Calculated properties

We ran at 1064 nm, r2SCAN carried to HSE06's gap by Miller's rule on lithium aluminum telluride [I-42d, tetragonal] (wavelength: 1064) and found that its phase-matched effective d at 1064 nm in the best direction is 0.00 pm/V, its phase-matched d²/n³ at 1064 nm is 0.00 pm²/V², its powder's d at 1064 nm is 17.82 pm/V and its largest d for like polarisations at 1064 nm is 24.35 pm/V.